In-Zn-O in the amorphous phase (In:Zn at. ratio 1:5), Zn atom (bonded to 4 O; 2.98 Å from the defect) at interstitial H (charge +1; as a hydroxyl; nearest metals Zn at 2.3 Å, Zn at 2.4 Å, Zn at 2.6 Å, Zn at 2.7 Å and Zn at 2.8 Å)
functional: LAK on r²SCAN geometries
remark: such values missed their lab check; a learned potential made the glass; includes a lasting rearrangement of the glass; the sign means little, as η is near 1
⁶⁷Zn NMR quadrupolar coupling parameter C_Q: -15.5 MHz

Ga-Zn-O in the amorphous phase (Ga:Zn at. ratio 1:5), Zn atom (bonded to 4 O; to 5 O without the defect; 2.26 Å from the defect) at interstitial H (charge -1; as a hydroxyl; nearest metals Zn at 2.3 Å, Zn at 2.3 Å, Zn at 2.4 Å, Zn at 2.6 Å and Zn at 2.9 Å)
functional: HSE06 on r²SCAN geometries
remark: such values missed their lab check; a learned potential made the glass; it may ionize in a larger cell; metals trap two of the electrons, and in HSE06 such forms are almost never as stable as charge +1; includes a lasting rearrangement of the glass
⁶⁷Zn NMR quadrupolar coupling parameter C_Q: 20.9 MHz

amorphous Ga-Zn oxide (Ga:Zn = 1:2), Zn atom (bonded to 4 O; 3.93 Å from the defect) at an O vacancy holding one H (charge +1; as H on metal; the missing O was bonded to 1 Ga and 2 Zn; nearest metals Ga at 1.7 Å, Zn at 1.9 Å, Zn at 3.3 Å, Zn at 3.3 Å and Ga at 3.3 Å)
functional: LAK on r²SCAN geometries
remark: such values missed their lab check; a learned potential made the glass
⁶⁷Zn NMR quadrupolar coupling parameter C_Q: 20.1 MHz

In-Zn-O in the amorphous phase (In:Zn at. ratio 1:2), Zn atom (bonded to 4 O at 1.93 to 2.09 Å) (the higher in coupling of 2 such), defect-free, quenched sample 4
functional: HSE06 on r²SCAN geometries
remark: such values missed their lab check; a learned potential made the glass
⁶⁷Zn NMR quadrupolar coupling parameter C_Q: 24.7 MHz